DFT results

Within HSE06, a vanadium-for-silicon substitution adjacent to a chlorine-for-carbon substitution in 4H-carborundum (4H polytype, charge +3, spin 1/2, on the quasi-cubic site of C and the quasi-cubic site of Si, about Cs symmetry, nucleus: V with 4 C at 1.88 to 2.22 Å, 1 Cl at 2.47 Å and 3 Si at 2.57 to 2.62 Å, part of the defect and with the most spin) (remark: transition-metal guests' couplings missed their lab check; the orbital term is left out, and may be large) is found to have an isotropic hyperfine constant a_iso of vanadium-51 of -122 MHz and a ⁵¹V anisotropic hyperfine coupling constant b (A∥ = A_iso + 2b) of -90.5 MHz.
A vanadium-for-hafnium substitution in hafnon (hafnium orthosilicate) (charge -1, spin 1, about Cs symmetry, nucleus: V with 7 O at 2.01 to 2.28 Å, part of the defect and with the most spin) was studied in r2SCAN on HSE06 geometries (remark: transition-metal guests' couplings missed their lab check; the orbital term is left out, and may be large), where its isotropic hyperfine constant a_iso of vanadium-51 equals -126 MHz and its ⁵¹V anisotropic hyperfine coupling constant b (A∥ = A_iso + 2b) equals 34.4 MHz.